Simulation summary

HSE06 on r2SCAN geometries gives an O atom (bonded to 1 Ga and 3 Zn; 3.30 Å from the defect) at interstitial H (charge -1; as a hydroxyl; nearest metals Zn at 2.4 Å, Ga at 2.5 Å, Ga at 2.6 Å, Zn at 2.6 Å and Ga at 2.9 Å) in amorphous Ga-Zn-O with Ga:Zn = 1:1 (remark: such values missed their lab check; a learned potential made the glass; metals trap two of the electrons) a quadrupole coupling C_Q of ¹⁷O of -1.60 MHz.

HSE06 on r2SCAN geometries predicts that an O atom (bonded to 3 In; 3.40 Å from the defect) at an O vacancy holding two H (charge 0; as two H on metals; the missing O was bonded to 2 In and 1 Zn; nearest metals Zn at 2.0 Å, In at 2.2 Å, In at 2.5 Å, Zn at 2.7 Å and In at 3.5 Å) in amorphous In-Zn oxide (In:Zn = 5:1) (remark: such values missed their lab check; a learned potential made the glass; includes a lasting rearrangement of the glass) has a quadrupole coupling C_Q of ¹⁷O of -3.82 MHz.

r²SCAN gives an O atom (bonded to 2 In and 1 Ga; 1.60 Å from the defect) at interstitial H (charge +1; as a hydroxyl; nearest metals Zn at 2.4 Å, Zn at 2.4 Å, In at 2.6 Å, Ga at 2.7 Å and In at 2.9 Å) in non-crystalline In–Ga–Zn oxide with [In]:[Ga]:[Zn] = 5:1:6 (remark: such values missed their lab check; a learned potential made the glass) a quadrupole coupling C_Q of ¹⁷O of 2.93 MHz and a field-gradient asymmetry η of 0.61.

LAK on r2SCAN geometries gives an O atom (bonded to 1 Ga and 3 Zn; 2.83 Å from the defect) at an O vacancy (charge +2; the missing O was bonded to 2 Ga and 1 Zn; nearest metals Zn at 2.3 Å, Ga at 2.9 Å, Ga at 2.9 Å, Zn at 3.0 Å and Zn at 3.2 Å) in amorphous Ga-Zn-O with Ga:Zn = 1:5 (remark: such values missed their lab check; a learned potential made the glass; includes a lasting rearrangement of the glass) a quadrupole coupling C_Q of ¹⁷O of 3.54 MHz.

LAK on r2SCAN geometries gives an O atom (bonded to 1 In and 2 Ga; 3.63 Å from the defect) (the lower in coupling of 2 such) at an O vacancy (charge 0; the missing O was bonded to 3 Ga; nearest metals Ga at 1.4 Å, Ga at 1.6 Å, Ga at 2.8 Å, Ga at 3.2 Å and Ga at 3.4 Å) in amorphous In-Ga oxide (In:Ga = 1:5) (remark: such values missed their lab check; a learned potential made the glass) a quadrupole coupling C_Q of ¹⁷O of -3.44 MHz.

HSE06 on r2SCAN geometries predicts that an O atom (bonded to 3 In and 1 Ga; 2.61 Å from the defect) at interstitial H (charge +1; as a hydroxyl; nearest metals In at 2.5 Å, In at 2.6 Å, In at 2.7 Å, In at 2.7 Å and Ga at 3.2 Å) in amorphous In-Ga-O with In:Ga = 2:1 (remark: such values missed their lab check; a learned potential made the glass; the sign means little, as η is near 1) has a quadrupole coupling C_Q of ¹⁷O of 1.76 MHz.

r2SCAN with semicore states predicts that an O atom (bonded to 1 In and 2 Ga at 1.92 to 2.13 Å) in amorphous In-Ga-O with In:Ga = 3:1 (defect-free, quenched sample 7) (remark: such values missed their lab check; a learned potential made the glass) has a quadrupole coupling C_Q of ¹⁷O of 2.72 MHz.

LAK on r2SCAN geometries gives an O atom (bonded to 3 Ga; 2.79 Å from the defect) at an O vacancy (charge +2; the missing O was bonded to 3 Ga; nearest metals Ga at 1.8 Å, Ga at 2.0 Å, Ga at 2.4 Å, Ga at 3.2 Å and Ga at 3.2 Å) in amorphous Ga-Zn oxide (Ga:Zn = 5:1) (remark: such values missed their lab check; a learned potential made the glass) a quadrupole coupling C_Q of ¹⁷O of 6.10 MHz.

r²SCAN gives an O atom (bonded to 1 In, 2 Ga and 1 Zn; to 2 Ga and 1 Zn without the defect; 3.52 Å from the defect) at an O vacancy holding two H (charge +2; as one H on metal and a hydroxyl; the missing O was bonded to 2 Ga and 1 Zn; nearest metals Ga at 1.8 Å, Ga at 1.9 Å, Zn at 2.6 Å, Ga at 2.9 Å and Ga at 3.7 Å) in amorphous In-Ga-Zn oxide (In:Ga:Zn = 1:4:1) (remark: such values missed their lab check; a learned potential made the glass; the sign means little, as η is near 1) a quadrupole coupling C_Q of ¹⁷O of 4.03 MHz and a field-gradient asymmetry η of 1.

LAK on r2SCAN geometries predicts that an O atom (bonded to 1 In, 1 Ga and 1 Zn; 2.97 Å from the defect) at an O vacancy (charge 0; the missing O was bonded to 2 In, 1 Ga and 1 Zn; nearest metals Zn at 1.5 Å, Ga at 1.7 Å, In at 2.2 Å, In at 2.7 Å and In at 3.2 Å) in non-crystalline In–Ga–Zn oxide with [In]:[Ga]:[Zn] = 3:2:1 (remark: such values missed their lab check; a learned potential made the glass) has a quadrupole coupling C_Q of ¹⁷O of 3.34 MHz.

r²SCAN gives an O atom (bonded to 4 Zn; 3.04 Å from the defect) at an O vacancy holding one H (charge +1; as H on metal; the missing O was bonded to 4 Zn; nearest metals Zn at 1.9 Å, Zn at 2.0 Å, Zn at 2.2 Å, Zn at 2.3 Å and Zn at 2.7 Å) in amorphous In-Zn-O with In:Zn = 1:5 (remark: such values missed their lab check; a learned potential made the glass) a quadrupole coupling C_Q of ¹⁷O of -3.63 MHz and a field-gradient asymmetry η of 0.59.

HSE06 on r2SCAN geometries gives an O atom (bonded to 3 In; 2.18 Å from the defect) at interstitial H (charge -1; as a hydroxyl; nearest metals In at 2.6 Å, In at 2.7 Å, In at 2.7 Å, In at 2.9 Å and In at 3.5 Å) in amorphous In2O3 (remark: such values missed their lab check; a learned potential made the glass; it may ionize in a larger cell; metals trap two of the electrons, and in HSE06 such forms are almost never as stable as charge +1; includes a lasting rearrangement of the glass) a quadrupole coupling C_Q of ¹⁷O of 4.77 MHz.

LAK on r2SCAN geometries predicts that an O atom (bonded to 3 Ga at 1.84 to 1.98 Å) (the higher in coupling of 2 such) in amorphous Ga2O3 (defect-free, quenched sample 5) (remark: such values missed their lab check; a learned potential made the glass) has a quadrupole coupling C_Q of ¹⁷O of 6.47 MHz.

r²SCAN gives an O atom (bonded to 1 In, 1 Ga and 1 Zn; 3.77 Å from the defect) at an O vacancy holding two H (charge 0; as two H on metals; the missing O was bonded to 1 In and 3 Zn; nearest metals Zn at 1.8 Å, In at 1.9 Å, Zn at 2.0 Å, Zn at 3.2 Å and Zn at 3.2 Å) in reduced-density amorphous InGaZnO4 (ρ = 4.75 g cm⁻³) (remark: such values missed their lab check; a learned potential made the glass; includes a lasting rearrangement of the glass) a quadrupole coupling C_Q of ¹⁷O of 3.80 MHz and a field-gradient asymmetry η of 0.37.

r2SCAN with semicore states gives an O atom (bonded to 1 In and 3 Zn at 2.01 to 2.21 Å) in amorphous In-Zn-O with In:Zn = 1:2 (defect-free, quenched sample 4) (remark: such values missed their lab check; a learned potential made the glass; the sign means little, as η is near 1) a quadrupole coupling C_Q of ¹⁷O of -2.79 MHz.

HSE06 on r2SCAN geometries gives an O atom (bonded to 2 In and 1 Ga; 2.82 Å from the defect) at an O vacancy holding one H (charge +1; as H on metal; the missing O was bonded to 1 In and 2 Ga; nearest metals Ga at 1.7 Å, In at 2.0 Å, Ga at 2.6 Å, Ga at 3.3 Å and In at 3.4 Å) in amorphous In-Ga-O with In:Ga = 1:2 (remark: such values missed their lab check; a learned potential made the glass) a quadrupole coupling C_Q of ¹⁷O of 5.71 MHz.

LAK on r2SCAN geometries gives an O atom (bonded to 4 In; 2.96 Å from the defect) at an O vacancy holding one H (charge +1; as H on metal; the missing O was bonded to 1 In and 2 Ga; nearest metals Ga at 1.8 Å, In at 1.9 Å, Ga at 2.8 Å, Ga at 3.3 Å and Ga at 3.4 Å) in non-crystalline In–Ga–Zn oxide with [In]:[Ga]:[Zn] = 2:3:1 (remark: such values missed their lab check; a learned potential made the glass) a quadrupole coupling C_Q of ¹⁷O of 1.66 MHz.

HSE06 on r2SCAN geometries predicts that an O atom (bonded to 1 In, 1 Ga and 1 Zn; 3.14 Å from the defect) at interstitial H (charge -1; as H on metal; nearest metals Ga at 1.6 Å, Zn at 2.2 Å, Zn at 2.6 Å, Ga at 3.1 Å and Ga at 3.2 Å) in non-crystalline In–Ga–Zn oxide with [In]:[Ga]:[Zn] = 1:2:1 (remark: such values missed their lab check; a learned potential made the glass; usually not the lowest form at this charge; includes a lasting rearrangement of the glass) has a quadrupole coupling C_Q of ¹⁷O of 5.61 MHz.

LAK on r2SCAN geometries gives an O atom (bonded to 3 In and 1 Zn; 2.86 Å from the defect) at an O vacancy (charge +2; the missing O was bonded to 2 In and 2 Zn; nearest metals Zn at 1.8 Å, In at 2.3 Å, In at 2.3 Å, Zn at 2.8 Å and Ga at 3.3 Å) in amorphous In-Ga-Zn oxide (In:Ga:Zn = 1:1:2) (remark: such values missed their lab check; a learned potential made the glass) a quadrupole coupling C_Q of ¹⁷O of -2.07 MHz.

r²SCAN predicts that an O atom (bonded to 1 Ga and 2 Zn; to 2 Ga and 2 Zn without the defect; 3.56 Å from the defect) at an O vacancy (charge +2; the missing O was bonded to 1 In, 1 Ga and 1 Zn; nearest metals Zn at 2.7 Å, Zn at 2.7 Å, Ga at 2.8 Å, In at 3.1 Å and Ga at 3.6 Å) in non-crystalline In–Ga–Zn oxide with [In]:[Ga]:[Zn] = 2:1:2 (remark: such values missed their lab check; a learned potential made the glass; includes a lasting rearrangement of the glass) has a quadrupole coupling C_Q of ¹⁷O of 4.10 MHz and a field-gradient asymmetry η of 0.18.

r²SCAN predicts that an O atom (neighbours Zn at 1.88 Å (which has 4 O), Zn at 1.98 Å (2 O), Zn at 2.01 Å (4 O), Zn at 2.12 Å (4 O); 3.12 Å from the defect) at an O vacancy with one H 2.6 Å away (charge -1; as H on metal; the missing O was bonded to 4 Zn; the metals nearest to the vacant site are Zn at 1.5 Å, Zn at 1.6 Å, Zn at 1.8 Å, Zn at 2.1 Å and Zn at 3.5 Å) in amorphous Ga-Zn-O with Ga:Zn = 1:2 (remark: such values missed their lab check; a learned potential made the glass; metals trap two of the electrons, and in HSE06 such forms are almost never as stable as charge +1; the sign means little, as η is near 1) has a quadrupole coupling C_Q of ¹⁷O of 1.25 MHz and a field-gradient asymmetry η of 0.89.

LAK on r2SCAN geometries gives an O atom (bonded to 2 In and 1 Ga at 1.82 to 2.14 Å) in amorphous In-Ga-Zn oxide (In:Ga:Zn = 10:1:1) (defect-free, quenched sample 7) (remark: such values missed their lab check; a learned potential made the glass) a quadrupole coupling C_Q of ¹⁷O of -4.82 MHz.

LAK on r2SCAN geometries predicts that an O atom (bonded to 2 In, 1 Ga and 1 Zn; 2.91 Å from the defect) at an O vacancy with one H 2.1 Å away (charge -1; as H on metal; the missing O was bonded to 1 In, 1 Ga and 1 Zn; the metals nearest to the vacant site are Zn at 1.5 Å, Ga at 1.6 Å, In at 2.4 Å, Ga at 3.1 Å and Zn at 3.3 Å) in non-crystalline In–Ga–Zn oxide with [In]:[Ga]:[Zn] = 1:3:2 (remark: such values missed their lab check; a learned potential made the glass; the structure isn't a minimum in HSE06; metals trap two of the electrons, and in HSE06 such forms are almost never as stable as charge +1) has a quadrupole coupling C_Q of ¹⁷O of 2.35 MHz.

HSE06 on r2SCAN geometries gives an O atom (bonded to 3 Ga; 2.76 Å from the defect) at an O vacancy (charge +2; the missing O was bonded to 3 Ga and 1 Zn; nearest metals Ga at 2.4 Å, Ga at 2.4 Å, Ga at 2.5 Å, Zn at 2.7 Å and Zn at 3.0 Å) in amorphous Ga-Zn oxide (Ga:Zn = 2:1) (remark: such values missed their lab check; a learned potential made the glass; includes a lasting rearrangement of the glass) a quadrupole coupling C_Q of ¹⁷O of 5.23 MHz.